Simulation summary

| crystal | case | theory | remark | result |
|---|---|---|---|---|
| otherwise H-covered Si(001)-2×1 | reaction SiCl2(g) → SiCl2* (addition to dangling bonds; the Si atom bridges the two sites) at the two atoms of one dimer (bare Si and bare Si), 2.36 nm² cell | r2SCAN+rVV10 | this method missed its lab check on barriers; a lower path may exist | activation barrier (from the adsorbed state) 0.75 eV; transition-state energy (relative to the separated reactants) -1.33 eV; reverse barrier 1.51 eV |
| a-SiO2 surface covered with fluorine at 4.1 atoms/nm² | reaction F* + MoCl5 → Cl* + MoFCl4, lateral cell area: 1.45 nm² | rev-vdW-DF2//r2SCAN+rVV10 | r2SCAN+rVV10 missed its lab check on barriers; one patch of a glass that a learned potential made; the slab has a lower form | activation barrier (from the adsorbed state) 1.08 eV; transition-state energy (relative to the separated reactants) 0.56 eV |